Simulation summary

ZrCo4Sn (space group F-43m)
functional: r2SCAN
reflectance (450 nm): 55 %
reflectance (550 nm): 60 %
reflectance (633 nm): 64 %
reflectance (650 nm): 65 %

Sc5RhPt2 (space group Pbam)
functional: r2SCAN
reflectance (450 nm): 40 %
reflectance (550 nm): 45 %
reflectance (633 nm): 51 %
reflectance (650 nm): 52 %

Mg8PdCu2 (space group Immm)
functional: r2SCAN
reflectance (450 nm): 74 %
reflectance (550 nm): 74 %
reflectance (633 nm): 63 %
reflectance (650 nm): 62 %

LaPtAgAl2 (space group P4/nmm)
functional: r2SCAN
reflectance (450 nm): 55 %
reflectance (550 nm): 55 %
reflectance (633 nm): 59 %
reflectance (650 nm): 61 %

AuSb2S2 (space group P21/m)
functional: r2SCAN+rVV10
reflectance (450 nm): 39 %
reflectance (550 nm): 39 %
reflectance (633 nm): 40 %
reflectance (650 nm): 41 %

Y2Ni3 (space group Cmce)
functional: r2SCAN
reflectance (450 nm): 55 %
reflectance (550 nm): 61 %
reflectance (633 nm): 61 %
reflectance (650 nm): 61 %

Ti2MnAu (space group P4/mmm)
functional: r2SCAN
reflectance (450 nm): 45 %
reflectance (550 nm): 51 %
reflectance (633 nm): 53 %
reflectance (650 nm): 55 %

Y2ZrAlN (space group P4/mmm)
functional: r2SCAN
reflectance (450 nm): 53 %
reflectance (550 nm): 54 %
reflectance (633 nm): 55 %
reflectance (650 nm): 54 %